DFT results

Within DFT-r2SCAN, Zr3CAs in Cmcm, No. 63 is found to have a formation energy of -1.10 eV atom⁻¹.

Within DFT-r2SCAN, Ba2Np2O7 in Imma, No. 74 is found to have a formation energy of -3.36 eV atom⁻¹.

Ba2CeBe2As4 in C2/m, No. 12 was studied in r2SCAN+rVV10, where its formation energy equals -1.08 eV atom⁻¹.

Within DFT-r2SCAN, Cu5S2Cl2 in C2/m is found to have a formation energy of -0.41 eV atom⁻¹.

trimagnesium diborate in Pnnm, No. 58 was studied in DFT-r2SCAN, where its formation energy equals -2.88 eV atom⁻¹.

Within DFT-r2SCAN, ScCu6Al6 in Immm, No. 71 is found to have a formation energy of -0.37 eV atom⁻¹.

Sc2CoIn in P4/mmm, No. 123 was studied in DFT-r2SCAN, where its formation energy equals -0.47 eV atom⁻¹.

Nb3Ru5B2 in P4/mbm, No. 127 was studied in DFT-r2SCAN, where its formation energy equals -0.52 eV atom⁻¹.

Within r2SCAN+rVV10, K2PaNpSe4 in P2/m, No. 10 is found to have a formation energy of -1.68 eV atom⁻¹.

Ba5Ge2Br2 in Cmce, No. 64 was studied in r2SCAN+rVV10, where its formation energy equals -1.26 eV atom⁻¹.

C10H13ClN4O3 in P-1, No. 2 was studied in r2SCAN+rVV10, where its formation energy equals -0.34 eV atom⁻¹.

Within r2SCAN+rVV10, CsGeI2Br in Cm, No. 8 is found to have a formation energy of -1.03 eV atom⁻¹.

Mg2Co12P7 in P-6, No. 174 was studied in DFT-r2SCAN, where its formation energy equals -0.53 eV atom⁻¹.

La2IrAl8 in P4/mmm was studied in DFT-r2SCAN, where its formation energy equals -0.50 eV atom⁻¹.

Within r2SCAN+rVV10, BaAgMgCl6 in C2, No. 5 is found to have a formation energy of -1.88 eV atom⁻¹.

CaPdSb in Pnma was studied in DFT-r2SCAN, where its formation energy equals -1.01 eV atom⁻¹.